{"formula": "indium chromium molybdenum oxide InCrMo₂O₈", "sg": "P3̄m1", "xc": "r2SCAN+U", "distance between the nearest molybdenum and oxygen atoms [Å]": 1.72, "distance between the nearest chromium and oxygen atoms [Å]": 1.96, "distance between the nearest indium and oxygen atoms [Å]": 2.90}
{"formula": "MgNbPd4", "sg": "C2/m", "xc": "DFT-r2SCAN", "Nb NQCC (absolute value) [MHz]": 12.9, "highest NQR transition frequency for Nb [MHz]": 1.99}
{"formula": "potassium protactinium sulfide KPaS₃", "sg": "R3̄", "xc": "DFT-HSE06", "theoretical band gap [eV]": 2.93}
{"formula": "CeNH", "sg": "F4̄3m", "xc": "DFT-r2SCAN", "theoretical min. direct gap [eV]": 1.82}
{"formula": "Sr-Ca-Ga-Sn compound SrCaGa₂Sn₂", "sg": "P6₃/mmc", "xc": "DFT-r2SCAN", "unscreened free-carrier plasma energy ħω_p [eV]": 2.43, "unscreened plasma energy (minimum over polarisation directions) [eV]": 1.93, "lowest plasmon energy [eV]": 12.34, "interband absorption edge [eV]": 0.41, "opaque-surface solar absorptance α_sol [%]": 48, "fraction of daylight transmitted by a 10-nm-thick film [%]": 19}
{"formula": "Sc-Pt-Sn compound Sc₃Pt₂Sn₃", "sg": "P6̄2m", "xc": "DFT-r2SCAN", "number of electrons in occupied 5p states per Sn atom": 2.9, "tin 5p band centre (filled states only, Fermi level at zero) [eV]": -3.27}
{"formula": "rubidium rhodium fluoride Rb₂RhF₆", "sg": "P3̄m1", "xc": "DFT-r2SCAN", "mean atomic volume [Å3/atom]": 16.1}
{"formula": "Ca4GaSnN2", "sg": "Amm2", "xc": "DFT-r2SCAN", "real part ε1 of the complex permittivity for 633 nm light": 5.3, "imaginary relative permittivity (2nk) at 633 nm": 7.2}